Simulation summary

When CaIn3 (Pm-3m) is calculated with DFT (LDA) (remark: doubtful), the mean density of states in a window of roughly ±0.2 eV centred on E_F is 0.439 states/eV per atom and the mean Fermi speed is 8.451 10⁵ m/s.

We ran DD-RSH-CAM on C₁₈H₄Cl₄As₄S₄ (P-1) (remark: doubtful: the cells may differ in a second way, such as a distortion that only some of them made, so their differences needn't come from the stated change) and found that its calculated E_g^dir is 2.447 eV.

We ran rMS-RPBEl on Ti₅In₂ (C2/m) (uniaxial strain ∥ [001]: -2%) and found that its mean density of states in a window of roughly ±0.2 eV centred on E_F is 0.968 states/eV per atom.

When rock-salt CaO (Fm-3m) (+2.4% uniaxial strain along [110], other dimensions held) is calculated with DFT-r2SCAN, the ΔE vs. the undeformed cell is 5.330 meV/atom and the longitudinal stress in uniaxial tension (+) or compression (−) is 5.048 GPa.

We ran EV93 on CuGa2AsSe2 (I-4m2) (remark: doubtful: the gap is so narrow that the bands may be inverted) and found that its hole effective mass (harmonic mean over directions) is 0.148 m0.

When Sr₄TiCoO₈ (Cmmm) is calculated with MACE-MPA-0 (machine-learned potential), the cell volume per atom is 13.6 Å³ per atom.

When ScOI (C2/m) is calculated with DFT (LDA), the electron effective mass is 1.41 m0.

We ran DFT-r2SCAN on ordered Ba₂HgAs₀.₅P₁.₅ (P1) (P1 site ordering, fraction of unlike pairs = 38%) and found that its formation energy is -1.01 eV atom⁻¹.

We ran DFT-r2SCAN on Ti₆IrBi (Pm-3) (at a pressure of 1.5 GPa) and found that its calculated band-gap energy is 0.00 eV.

We ran AK13 on perovskite MnTiO₃ (remark: not the ground state) and found that its net magnetic moment μ is 1.00 μ_B/atom.

When HfCo₈ (I4/mmm) (antiferromagnetic order between adjacent (001) planes) is calculated with TM, the mean density of states in a window of roughly ±0.4 eV centred on E_F is 2.029 states/eV per atom and the largest single-site spin moment (m_max) is 0.000 μ_B.

When Ru₂CuAl₆ (C2/m) is calculated with WC, the calculated band-gap energy is 0.00 eV.

We ran DFT-HSE06 on GaAlN2 (C2/m) and found that its calculated band-gap energy is 1.37 eV.

When TaSn₂PtS₈ (P2/m) is calculated with SCAN+rVV10 (remark: doubtful: it includes the strain energy of another functional's geometry), the formation energy is -0.61 eV atom⁻¹.

We ran PET-OMat-S (machine-learned potential) on TiRhCoGa (F-43m) and found that its incompressibility is 183 GPa.

When NaLiTiF₆ (P312) is calculated with TPSS (remark: doubtful), the hole effective mass (harmonic mean over directions) is 2.586 m0.

When CsCoS₂ (Immm) (biaxial ε_∥ = -2.25%, (100) plane) is calculated with PET-OMat-S (machine-learned potential) (remark: doubtful: it relaxed to a cell whose proportions differ from the given one's by over 8%), the cell volume per atom is 27.7 Å³ per atom.

We ran MACE-MPA-0 (machine-learned potential) on MoCuO₄ (Cmmm) and found that its isotropic shear modulus μ (Hill approximation) is 46.88 GPa, its E_Hill is 122.8 GPa, its Poisson's ratio ν_H in the Hill approximation is 0.309, its polycrystalline longitudinal elastic wave velocity v_l is 5.717 km/s, its isotropic aggregate V_S is 3.003 km/s and its Debye temperature derived from elastic moduli is 438.0 K.

When CuSbSn (R-3m) is calculated with DFT-PBEsol, the mass density is 7.509 g cm⁻³, the mean nearest-neighbor separation is 2.770 Å, the unit-cell parameter a is 4.533 Å, the c is 22.67 Å and the average nearest-neighbor distance at the 10-coordinate Sb site is 3.064 Å.

We ran LDA+U+SOC on CdGd₃O (R-3m) and found that its mean density of states in a window of roughly ±0.4 eV centred on E_F is 0.627 states/eV per atom, its largest single-site spin moment (m_max) is 6.944 μ_B and its largest magnitude of the atomic orbital moment μ_L is 0.001 μ_B.

When CsMg2Sn2As3 (Pmmm) is calculated with DFT-r2SCAN, the cell volume per atom is 29.8 Å³ per atom.

When BaCrSe₃ (Pm-3m) is calculated with PET-OMat-S (machine-learned potential) (remark: not the ground state), the lowest Γ-point phonon frequency excluding acoustic modes (imaginary reported as negative) is -117.2 1/cm.

We ran DFT-PBEsol on CaPt₂GaSi (P4/nmm) (remark: without LO-TO splitting) and found that its ω_max(Γ) is 385 1/cm.

We ran DFT-HSE06 on Pt₃Si (C2/m) (biaxially strained by -3% in the (100) plane, cell otherwise fixed) and found that its mean density of states in a window of roughly ±0.2 eV centred on E_F is 0.130 states/eV per atom, its ΔE vs. the undeformed cell is 48.78 meV/atom and its average in-plane normal stress (+ tensile, − compressive) is -19.30 GPa.

When NbZr₂Ru₄Ge₂Si₂ (Immm) is calculated with DFT-PBEsol, the cell volume per atom is 15.5 Å³ per atom.

We ran DFT-r2SCAN on Ga₂B₅N₆P (R3m) (biaxial ε_∥ = +2%, (0001) plane) and found that its strain along the (0001) plane normal is -0.578 %.

When Mo₂CrRuN₄ (P-3m1) (P-3m1 site ordering, fraction of unlike pairs = 18%) is calculated with PET-OMat-S (machine-learned potential), the cell volume per atom is 9.7 Å³ per atom.

We ran DFT-PBEsol on TaCoSi (F-43m) (remark: doubtful) and found that its hole effective mass (harmonic mean over directions) is 0.673 m0.

When TiNbN₂ (P4/mmm) (biaxial ε_∥ = +0.8%, (001) plane) is calculated with PET-MAD-S 1.6 (machine-learned potential), the ΔE vs. the undeformed cell is 2.481 meV/atom and the average in-plane normal stress (+ tensile, − compressive) is 4.774 GPa.

When VSn2Pt2S10 (P-3m1) is calculated with DFT (LDA), the net magnetic moment μ is 0.07 μ_B/atom.

When KLi₂InF₆ (R-3) is calculated with DFT-PBEsol, the formation energy is -2.78 eV atom⁻¹.

When C₅H₆N₂O₅ (P-1) (at a pressure of 2 GPa) is calculated with evGW0@r2SCAN, the calculated band-gap energy is 5.12 eV.